r²SCAN shifted to the HSE06 gap + spin-orbit coupling run on Cd2 Mg1 Te4 Zn1 (space group I4̄, tetragonal) finished: real part of the refractive index at 589 nm with the electric field perpendicular to c = 2.95, c-axis refractive index at 589 nm = 2.93
r²SCAN run on RbTlBe2F6 (space group Imma) finished: electron effective mass m* = 0.90 m0